First-principles data

crystal, symmetry, case, method, remark, result
VZrS2Se2, #164, "As at the Se position, As doping level: 25%", DFT-PBEsol, -, electronic DOS in a window of about ±0.4 eV centered on the Fermi energy 0.477 states/eV per atom; spin polarization near EF 26.05 %; net spin magnetization integrated over the cell 1.032 μB; maximum local spin moment 1.080 μB
SrAgIn, P31m, "Li substituting for Ag (next to 3 In and 6 Sr), 1 in 9", DFT-PBEsol, -, electronic DOS in a window of about ±0.4 eV centered on the Fermi energy 0.594 states/eV per atom
RuAuZn2, P4/mmm, "neutral Au vacancy, 32-atom cell", v2-sregTM, -, electronic DOS in a window of about ±0.4 eV centered on the Fermi energy 0.440 states/eV per atom
CrMnFeGa, #216, "W at the Mn position, substituted fraction x = 1/8", DFT-PBEsol, -, electronic DOS in a window of about ±0.4 eV centered on the Fermi energy 1.031 states/eV per atom
PdW15, #166, close dopant pair, vdW-DF3-opt1, -, electronic DOS in a window of about ±0.4 eV centered on the Fermi energy 0.559 states/eV per atom
Co5Si3, #193, -, DFT-PBEsol, -, electronic DOS in a window of about ±0.4 eV centered on the Fermi energy 0.970 states/eV per atom; spin polarization near EF -42.89 %; maximum local spin moment 0.753 μB
AgCu4F8, C2/m, "neutral Ag-on-Cu antisite (site 1 of 2), 26-atom cell", DFT-PBEsol, "doubtful: the average over energy may be far from the value at the Fermi level itself, and can even change the other way", electronic DOS in a window of about ±0.4 eV centered on the Fermi energy 0.402 states/eV per atom; spin polarization near EF -83.93 %
Hf2Ta3Nb2C7, #166, -, HLE17, -, electronic DOS in a window of about ±0.4 eV centered on the Fermi energy 0.317 states/eV per atom